{"compound": "Fe2Ir3RhPt3", "space_group": "Cm", "method": "HSE06", "remark": "not the ground state; doubtful", "formation enthalpy [eV/atom]": -0.2}
{"compound": "Rh5In6", "space_group": "Immm", "system": "(001)-oriented surface, 13.6 Å film", "method": "HSE06", "remark": "doubtful: it includes the strain energy of another functional's geometry", "E_surf [J m-2]": 1.2}
{"compound": "Zr4NbN4", "space_group": "I4/m", "system": "(100)-oriented surface, 14.1 Å film", "method": "BLYP", "work function [eV]": 2.3}
{"compound": "Ti5Au2Al", "space_group": "I4/mmm", "method": "EAM (force field)", "C44 [GPa]": 39.50, "Poisson's ratio (Hill)": 0.387, "vL (polycrystal) [km/s]": 4.169, "isotropic aggregate VS [km/s]": 1.788, "Debye temperature from elastic wave velocities [K]": 229.9}